Calculated properties

compound  space group  case  method  remark  result  measured
BaCs2I4  C2/m  (0 1 0) surface plane, 5.1 Å slab  r²SCAN  -  surface energy γ 0.1 J/m^2  -
ordered Sn0.5Ge0.5SSe  C2/m  -  HSE06+D3  -  cell volume per atom 24 A^3/atom  -
Al2PdFe  P4/mmm  (1 1 0) surface plane, 6.2 Å slab  PBEsol+DMFT  -  maximum long-time d-shell magnetic moment in the paramagnetic phase 1.396 Bohr magnetons; instantaneous d-shell moment (maximum over sites) 2.048 Bohr magnetons; effective mass enhancement 2.612  -
FeCu4Se4  I-42m  -  r²SCAN  -  cell volume per atom 19 A^3/atom  -
Ga2Cu2NiPdZr2  P-4m2  substitutional zinc on the gallium site, 1 out of 8  r²SCAN  -  lattice parameter a 4.361 Å; c lattice constant 6.305 Å; ⟨d_NN⟩ (dopant site, 14-fold coordination) 2.871 Å; volume change per atom -0.048 %  -
In2AlSi3C3N3  P31m  -  GGA-PBEsol  -  G_H 113.1 GPa; Young's modulus (Voigt–Reuss–Hill average) 281.8 GPa; max. Γ phonon freq. (computed cell) 788.4 1/cm; mixing energy relative to AlSiCN and InSiCN in the P3m1 structure -10.46 meV atom⁻¹; Hill-averaged Poisson ratio 0.246; Vickers hardness (empirical model) 17.08 GPa  -
BiAg6Mg  P-6m2  substitutional cadmium on the magnesium site, 1 out of 6  r2SCAN+SOC  -  density of states N(E) averaged over approximately E_F ± 0.4 eV 0.304 states/eV per atom  -
Pd6Fe2V  Fmmm  -  GGA-PBEsol  doubtful  magnetic moment per atom 0.6 Bohr magnetons per atom  -
1T-HfSe2  P-3m1  2D form, 1-layer  LDA+SOC  -  E_vac − E_CBM 5.2 eV  -
In2Ga2Se3Te  Pm  -  r2SCAN+D3(BJ)  -  average nearest-neighbor distance around Ga (CN = 4) 2.534 Å  -
BiCa4Te2I  I4/mmm  substitutional tin on the bismuth site, 1 out of 4  HSE  doubtful: it includes the strain energy of another functional's geometry  substitutional energy 1.9 eV  -
ZrAg2Rb2S2Se2  C2  substitutional lanthanum on the zirconium site, 1 out of 4  HSE  -  calculated max. energy gap near E_F 2.599 eV; calculated occupied-unoccupied gap 0.000 eV  -
Ni5Sc4Ca  P4/mmm  (1 1 0) surface plane, 6.7 Å slab  r²SCAN  -  surface energy γ 1.3 J/m^2  -
Co2Np  Fd-3m  -  GGA-PBEsol  -  density of states N(E) averaged over approximately E_F ± 0.4 eV 2.040 states/eV per atom; spin polarization near E_F 48.60 %; largest atomic spin magnetic moment 2.352 Bohr magnetons  ordered moment 0.5 μB (Laves phase, polycrystal, for Np, 5 K, field-induced ferromagnetic state above 25 kOe, neutron diffraction)
lithium niobate-type ZnGeO3  -  -  DFT-LDA  -  hole effective mass m_h* harmonically averaged over directions 2.603 m_0  -
Sn3Mn2O8  C2/m  substitutional phosphorus on the oxygen site (next to 3 Sn), 1 out of 16  GGA-PBEsol  -  density of states N(E) averaged over approximately E_F ± 0.4 eV 0.100 states/eV per atom; spin polarization near E_F 96.40 %; total magnetic moment per cell 19 Bohr magnetons; largest atomic spin magnetic moment 4.109 Bohr magnetons  -
Ir6Co2RhTi3  P2/m  -  PET-OMat-S (machine-learned potential)  -  cell volume per atom 14 A^3/atom  -
AgRaLiAs2  I-4m2  neutral silver on the lithium site, supercell size: 25 atoms  HSE  doubtful: the average over energy may be far from the value at the Fermi level itself, and can even change the other way  density of states N(E) averaged over approximately E_F ± 0.4 eV 0.108 states/eV per atom  -
NbLa2NaO6  R3  substitutional cerium on the lanthanum site (site 2 of 2), 1 out of 6  HSE12  -  calculated occupied-unoccupied gap 4.254 eV; total magnetic moment per cell 1 Bohr magnetons; largest atomic spin magnetic moment 0.943 Bohr magnetons  -
Zn5MnZr5Hf  Imm2  -  r²SCAN  -  E_form -0.3 eV atom⁻¹  -
Pt2VS6  P-3m1  substitutional antimony on the vanadium site, 1 out of 4  PBEsol+DMFT  -  maximum long-time d-shell magnetic moment in the paramagnetic phase 1.049 Bohr magnetons; instantaneous d-shell moment (maximum over sites) 2.001 Bohr magnetons  -
WCa2O5  C2  (0 0 1) surface plane, 16.1 Å slab  BEEF-vdW  -  calculated lowest direct bandgap 3.747 eV  -
Mo2WTa2  Fmm2  (0 1 0) surface plane, 6.8 Å slab  r²SCAN  -  surface energy γ 3.0 J/m^2  -
WSSe  Pnnm  -  r2SCAN+D3(BJ)  -  lattice parameter a 5.587 Å; cell length b 12.81 Å; c lattice constant 3.234 Å  -